First-principles data

crystal  system  functional  remark  reaction energy ΔE_r (E_FS − E_IS) [eV]
an O vacancy near the interface of SiO2 on the polar faces of 4H-SiC  3.1 Å into the amorphous SiO2 from interface 1, the Si face, (0001), of 4H-SiC against SiO2, total charge 0, reaction: Si-Si + H2O → Si-OH + H-Si  DFT-r2SCAN  one path at one site in one model; not checked against measurements  -0.89
N vacancy near the Si3N4/polar-GaN interfaces  1.2 Å into the amorphous Si3N4 from interface 1, the Ga face, (0001), of GaN against Si3N4, total charge +2, reaction: H in the N vacancy → the vacancy + H on a nearby anion  DFT-HSE06  one path at one site in one model; the products have a lower arrangement; not checked against measurements  0.12
threefold-coordinated Si atom bonded to two Si and one O, close to the interface of HfO2/SiO2 on Si(001)  0.6 Å into the Si from interface 1, the upper (001) face of Si against SiO2, total charge 0, reaction: Si• + H2O → Si-OH + H  LC-ωPBE  one path at one site in one model; the molecule starts bonded to another atom; the released atom ends up bonded, not free; an end point may not be fully relaxed; the path dips below its end; not checked against measurements  1.50
an O vacancy near the interface of GeO2 on Ge(001)  0.6 Å into the amorphous GeO2 from interface 1, total charge +1, reaction: among the atoms of Ge-H-Ge, a step that breaks Ge-H and forms Ge-Ge and O-H  HISS  one path at one site in one model; an end point may not be fully relaxed; may include a change elsewhere in the stack; the path dips below its end; the products have a lower arrangement; not checked against measurements  0.38
N DB with three Ga back bonds near the Si3N4/Al0.25Ga0.75N interfaces on the polar faces  0.9 Å into the Al0.25Ga0.75N from interface 2, the N face, (000-1), of Al0.25Ga0.75N against Si3N4, total charge 0, reaction: N-H + H′2 → N-H′ + HH′  HISS  one path at one site in one model; an end point may not be fully relaxed; the path dips below its end; not checked against measurements  0.00
near-interface oxygen vacancy in a-HfO2/a-InGaZn4O7  1.8 Å into the amorphous InGaZn4O7 from interface 1, total charge +1, reaction: H in the O vacancy → the vacancy + H on a nearby anion  DFT-HSE06  one path at one site in one model; the products have a lower arrangement; not checked against measurements  0.30
non-defect O atom near the interface of a-InGa3Zn2O8 with an a-HfO2 overlayer  6.3 Å into the amorphous InGa3Zn2O8 from interface 2, total charge +1, reaction: O-H → H on another O, sought towards the channel's middle  HISS  one path at one site in one model; the start is hardly a minimum; the reactants have a lower arrangement; the products have a lower arrangement; not checked against measurements  -0.95